DFT results

We ran DD-r2SCANH with spin-orbit coupling on maricite-type AgMgVO₄ and found that its calculated band gap is 4.7 eV.